Computed values

Calculations on interstitial F in loosely packed, low-density amorphous InGaZnO₄ (4.75 g/cm³) (site of a twofold-coordinated fluoride anion at charge -1, F–In distances of 2.26 and 2.28 Å, Fermi energy at the conduction band edge, with respect to ½F₂) with r2SCAN meta-GGA (remark: a learned potential made the glass; not checked against measurements; one site in one model) yield a formation energy (charge -1) of -3.53 eV. With CCSD(T)//PBE0-D3(BJ), we obtain for the gas-phase reaction SiH2(NEt2)2 → Si(NEt2)2 + H2 a reaction enthalpy at 298 K of 137.2 kJ/mol. With HSE06 hybrid DFT, we obtain for Sn at the Zn position next to a vacant Zn site (Sn_Zn–Va_Zn) in wurtzite ZnO in P6₃mc (charge +2, spin 1, about Cs symmetry, nucleus: Zn with 4 O at 1.94 to 2.01 Å, 2.01 Å from the atom with the most spin, mean of 2 alike) (remark: the isotropic part lacks core polarization) an isotropic ⁶⁷Zn hyperfine coupling a of -9.93 MHz and an axial ⁶⁷Zn hyperfine coupling b (A∥ = a + 2b) of -0.96 MHz. Calculations on the Σ43 (761)[-111] symmetric tilt grain boundary in bcc W with LAK + Landauer transport (remark: the same calculation in r2SCAN missed its lab check) yield a specific resistance of 1.25 fΩ m², a mean electron reflection probability of 46.8 % and a Landauer conductance per area of 0.3758 ×10¹⁵ S/m².